HfTe, (11-20) film, about 7 Å thick / rev-vdW-DF2 / electron affinity: 3.71 eV
(11-20) CsInBiH surface (space group P3m1), 9.5 Å thick film / GGA-PBEsol / electron affinity: 2.73 eV
(100) Ca2CdBi2 surface (space group Cmc21), 7.1 Å thick film / LDA / electron affinity: 4.04 eV
Sb6SSe3Te5 (space group Cm), sheet, 1 layer / LDA (remark: doubtful) / electron affinity: 4.73 eV
(11-20) SrPdF6 surface (space group R-3m), 7.3 Å thick film / r²SCAN / electron affinity: 6.47 eV
(100) LuCuO3 surface (space group Pnma), 6.1 Å thick film / r²SCAN / electron affinity: 5.79 eV
Pb4SnS2Se3 (space group Cm), (010) surface, 4.2 Å film / TM / electron affinity: 3.13 eV
(010) ScAgTe2O8 surface (space group Cmmm), 10.7 Å thick film / r²SCAN / electron affinity: 5.72 eV